compound & space group & case & method & formation energy from the elements [eV/atom] & lab value \\
\hline
SrCo2Ga3 & Cmcm & - & r2SCAN meta-GGA & -0.33 & - \\
Zn2V4O9 & P-1 & - & r2SCAN+U & -2.25 & - \\
Ca2MgSi2O7 & P-421m & - & r2SCAN meta-GGA & -3.22 & formation enthalpy -3.3484 eV/atom (298 K) \\
PmMn2O6 & P-31m & - & r2SCAN meta-GGA & -2.38 & - \\
SrSc2Pt3 & Pnma & - & r2SCAN meta-GGA & -1.08 & - \\
Nd2NCl2 & P-3m1 & - & r2SCAN+rVV10 & -2.21 & - \\
AuPb & P6_3/mmc & - & r2SCAN meta-GGA & -0.10 & - \\
Mg2InAsN4 & Pmn2_1 & - & r2SCAN meta-GGA & -0.53 & - \\
ScTi2PN & Cmcm & - & r2SCAN meta-GGA & -1.47 & - \\
stannite Cu2ZnSiTe4 & I-42m & - & r2SCAN meta-GGA & -0.23 & - \\
K2WO4 & Pnma & - & r2SCAN+rVV10 & -2.37 & K2WO4 (C2/m): formation enthalpy -1510.3 kJ/mol, or -2.2362 eV/atom \\
Hf2InC MAX phase & P6_3/mmc & spin-unpolarized & r2SCAN meta-GGA & -0.83 & - \\